Calculated properties

crystal & space group & system & theory & high-frequency dielectric constant with the band gap corrected to the HSE06 value & total (electronic + ionic) dielectric constant with the gap shifted to that of HSE06 \\
\hline
SnAg$_2$Rb$_2$Te$_4$ & Fmm2 & - & PBEsol, with the gap widened to HSE06's & 8.0 & 12.0 \\
BiScO$_3$ (bismuth scandate) & R3c & - & PBEsol, with the gap widened to HSE06's & 5.0 & 23.6 \\
AlZnON & Pmc2$_1$ & - & PBEsol, with the gap widened to HSE06's & 4.0 & 9.0 \\
AlSiP & R3m & - & PBEsol, with the gap widened to HSE06's & 9.2 & 10.7 \\
Sc$_2$ZnS$_4$ & Fd-3m & - & PBEsol, with the gap widened to HSE06's & 6.5 & 16.8 \\
BaCeN2 & P63/mmc & - & PBEsol, with the gap widened to HSE06's & 8.7 & 86.3 \\
AlCdCuTe$_3$ & Cm & - & PBEsol, with the gap widened to HSE06's & 8.1 & 10.5 \\
Cd2SnSe4 & I-4 & - & PBEsol, with the gap widened to HSE06's & 7.0 & 10.4 \\
Ga$_2$Te$_3$ (gallium(III) telluride) & Cc & - & PBEsol, with the gap widened to HSE06's & 9.9 & 13.8 \\
rock-salt strontium oxide & - & - & PBEsol, with the gap widened to HSE06's & 3.4 & 20.9 \\
hexagonal InGaO3 & P63/mmc & - & PBEsol, with the gap widened to HSE06's & 4.0 & 12.3 \\
defect chalcopyrite cadmium gallium selenide & - & - & PBEsol, with the gap widened to HSE06's & 6.5 & 9.7 \\
Zn4O3S & I-42m & - & PBEsol, with the gap widened to HSE06's & 4.6 & 9.9 \\
AgRbCl$_4$ & C2/c & - & PBEsol, with the gap widened to HSE06's & 3.8 & 7.1 \\
RhSbSe & P2$_1$3 & - & PBEsol, with the gap widened to HSE06's & 19.5 & 26.2 \\
spinel cadmium aluminum selenide & - & - & PBEsol, with the gap widened to HSE06's & 6.9 & 11.7 \\
scheelite strontium tungstate & I4$_1$/a & carriers: electrons & PBEsol, with the gap widened to HSE06's & 3.2 & 9.3 \\
CaAs$_2$O$_6$ & P-31m & - & PBEsol, with the gap widened to HSE06's & 3.2 & 10.0 \\
MgSnP2 & I-42d & carriers: holes & PBEsol, with the gap widened to HSE06's & 7.9 & 10.4 \\
AgZn2InS4 & I-42m & - & PBEsol, with the gap widened to HSE06's & 5.8 & 9.3 \\
InScO$_3$ & R-3 & - & PBEsol, with the gap widened to HSE06's & 4.1 & 16.1 \\
Ca$_2$PI & R-3m & - & PBEsol, with the gap widened to HSE06's & 5.4 & 12.9 \\
AlZnSbTe & R3m & - & PBEsol, with the gap widened to HSE06's & 8.7 & 10.7 \\
AlZn$_2$CuTe$_4$ & I-4 & carriers: electrons & PBEsol, with the gap widened to HSE06's & 7.8 & 10.0 \\